Compound & Symmetry & Case & Functional & Remark & Result \\
\hline
Mg3Rh3In & R-3m & - & r2SCAN meta-GGA & - & phonon-limited basal-plane resistivity at room temperature 9.718 μΩ cm; 300 K lattice-scattering resistivity along c 11.24 μΩ cm; e-ph coupling constant 0.157; 300 K electron mean free path 19.52 nm \\
K4IClBr2 & I-4 & (001) in-plane biaxial strain of +0.75% & DFT (PBEsol) & - & average volume per atom 49.3 Å³ per atom \\
Ca2LaNbO6 & R3 & - & r2SCAN meta-GGA & - & hole eff. mass (directional harmonic avg.) 3.073 m0 \\
ZrAuGe & P-6m2 & - & v2-sregTM & - & near-Fermi-level density of states (DOS, window half-width ≈ 0.4 eV) 0.483 states/eV per atom \\
KO2Cl & Cmcm & - & r2SCAN+D4 & - & lowest zone-centre optic mode frequency (negative when imaginary) -30.85 cm^-1; average high-frequency dielectric constant 2.529; mean long-wavelength refractive index 1.590 \\
NiAs-type ScTe & P63/mmc & - & DFT (PBEsol) & - & bulk elastic modulus 70 GPa \\
In2Ga4AlN7 & Imm2 & - & BEEF-vdW & - & calculated electronic band gap 0.93 eV \\
Y2SSe2 & Immm & -1.5% biaxial strain in the (100) plane & DFT (PBEsol) & - & strain energy per atom 5.204 meV atom⁻¹; average in-plane stress (tensile positive) -2.047 GPa \\
SrCaLa2Cu & P4/mmm & - & optB86b-vdW & - & near-Fermi-level density of states (DOS, window half-width ≈ 0.2 eV) 1.792 states/eV per atom \\
CuSiO3 & Pmma & (001) in-plane biaxial strain of -0.5% & vdW-DF-C09 & not the ground state & magnetization M 0.20 Bohr magnetons per atom \\
Au4Al3 & I4/mmm & - & vdW-DF-cx & doubtful: it includes the strain energy of another functional's geometry & E_form -0.37 eV/atom \\
PdAuCu2 & R3m & - & N12 & - & near-Fermi-level density of states (DOS, window half-width ≈ 0.2 eV) 0.373 states/eV per atom; mean Fermi velocity ⟨vF⟩ 7.856 10⁵ m/s \\
ZrAuAl2 & P4/mmm & - & r2SCAN meta-GGA & - & volumetric mass density 8.174 g/cm³; ⟨dNN⟩ 2.885 Å; lattice parameter a 4.181 Å; lattice parameter c 3.976 Å; ⟨dNN⟩ (Al site, 12-fold coordination) 2.909 Å \\
AlIrF6 & R-3 & - & PET-OMAD-S (machine-learned potential) & - & VRH shear modulus G 36.28 GPa; Hill Young's modulus EH 84.08 GPa; highest phonon frequency at q = 0 for the cell used in the calculation 662.6 cm^-1; mixing enthalpy with respect to R-3c IrF3 and R-3c AlF3 52.97 meV atom⁻¹; VRH Poisson's ratio 0.159; longitudinal wave speed cL in a polycrystal 3.877 km s⁻¹ \\
Zn2Ga2O5 & R3m & +3% biaxial strain in (10-10), no Poisson relaxation & HSE06 hybrid DFT & - & calculated Eg^dir 2.661 eV; average in-plane stress (tensile positive) 10.31 GPa \\
ZrSSe & P3m1 & - & DFT-LDA & - & average volume per atom 22.2 Å³ per atom \\
NOClF4 & I4cm & under an applied pressure of 3 GPa & r2SCAN+D3(BJ) & - & lowest zone-centre optic mode frequency (negative when imaginary) 70.65 cm^-1 \\
RbK4AuP2 & R-3m & - & MS1 & - & effective mass of electrons 0.30 m0 \\
Hf2V2N3 & I4/mmm & - & HSE06 hybrid DFT & - & calculated electronic band gap 0.00 eV \\
AlIn3O4F4 & P3m1 & - & HSE06 hybrid DFT & - & calculated electronic band gap 3.34 eV \\
InGa2AlSb3As & Amm2 & - & r2SCAN meta-GGA & doubtful: the gap is so narrow that the bands may be inverted & effective mass of electrons 0.03 m0 \\
Fe3Zn & R-3m & - & r2SCAN+rVV10 & - & average volume per atom 11.9 Å³ per atom \\
Ba2Sr2CaO5 & Cm & - & DFT (PBEsol) & - & highest phonon frequency at q = 0 for the cell used in the calculation 357.5 cm^-1 \\
LaPd2Al & R-3m & - & HSE06 hybrid DFT & without LO-TO splitting & highest phonon wavenumber at q = 0 (without LO–TO splitting) 276 cm^-1 \\